Simulation summary

hydroxylated α-Al2O3(0001) with a bridging OH density of 15.3 nm⁻², band of the O-H stretch of OH bonded to two Al (the higher in wavenumber of 2 such; 3 modes per cell) at the reacting site before the step O-H* + MoF6 → O-MoF5* + HF, 1.4 nm² cell
functional: r2SCAN+rVV10
mean length of the stretching bonds: 0.957 Å
Cartesian force constant between the bond's two atoms (along the bond): 51.1 eV/Å²

pristine molybdenum (110) substrate, intact adsorbed CO, coverage 0.89 per nm²
functional: r2SCAN on r2SCAN+rVV10 geometries
work function with the adsorbate: 4.72 eV

polar orthorhombic (Pca21) HfO2 with Y on 12.5% of the cation sites and Ta on 12.5% of the cation sites, stress-free, one quasi-random Hf24Y4Ta4O64 cell, single domain, axis 1 the long one and 3 along the polarization as counted from fluorite
functional: LDA
remark: not checked against measurements
elastic constant C11: 401 GPa
elastic constant C22: 401 GPa
elastic constant C33: 377 GPa
elastic constant C23: 137 GPa
elastic constant C13: 128 GPa
elastic constant C12: 165 GPa

hydrolysis of the Si–N bond in the silicon nitride cluster model Si(NH2)2F-NHSiH3 by water in aqueous solution, no further explicit waters, etchant at 1 mol/L, associative path
functional: DLPNO-CCSD(T)/CBS//B3LYP-D4 plus ωB97M-V/SMD solvation
remark: this method missed its lab check; probably overstates the barrier, as another protonated group would leave first; ωB97M-V's Si-N barriers are far below those from measured etch rates
Gibbs energy barrier at 25 °C (largest rise from the reactants or any minimum reached first): 118.7 kJ/mol
log10 of the Eyring rate per bond in s⁻¹ (25 °C, in pure water): -8.0

Σ13 (111) twist grain boundary in diamond-cubic Si
functional: PBEsol
remark: from thin grains and few k-points, so it can be tenths of an eV off
highest occupied level relative to the bulk valence band maximum: -0.12 eV
lowest empty level relative to the bulk conduction band minimum: 0.16 eV

amorphous InGaZnO4 of low density (4.75 g/cm³), O atom (bonded to 2 In and 1 Ga; to 3 In and 1 Ga without the defect; 2.97 Å from the defect) at interstitial H (charge -1; as a hydroxyl; nearest metals Ga at 2.4 Å, Zn at 2.5 Å, In at 2.5 Å, Zn at 3.0 Å and In at 3.0 Å)
functional: r2SCAN
remark: such values missed their lab check; a learned potential made the glass; it may ionize in a larger cell; metals trap two of the electrons, and in HSE06 such forms are almost never as stable as charge +1; the sign means little, as η is near 1
quadrupole coupling C_Q of ¹⁷O: 5.05 MHz
field-gradient asymmetry η: 0.98

bare Cu(111), reaction [C6H5S]* + HfCp(NMe2)3 → NMe2* + [C6H5S]Hf(C5H5)(NMe2)2 (HfCp(NMe2)3 = (cyclopentadienyl)tris(dimethylamido)hafnium) at a full inhibitor layer of benzenethiol (bound by PhSH → C6H5S* + ½ H2; 5.4 per nm²), less one molecule per cell,, 1.48 nm² cell
functional: rev-vdW-DF2//r2SCAN+rVV10
remark: not checked against measurements; a surface atom is drawn up, over an unknown barrier; the separated products may be too high
reaction energy (from the separated reactants to the separated products): 2.46 eV

amorphous SiO2 with 4.1 Si-CH3 per nm², N atom (in a molecule with no bond to the surface; bonded to 2 C and Sn; one of 4 alike) of intact adsorbed Sn(NMe2)4, coverage 0.69 per nm²
functional: HSE06 ΔSCF on r2SCAN+rVV10 geometries
remark: its lab check passed, but had no case like this; one small patch, and a learned potential made the glass
core-level N 1s binding energy (from the vacuum level of the adsorbate-free surface, calibrated to one measured line): 402.83 eV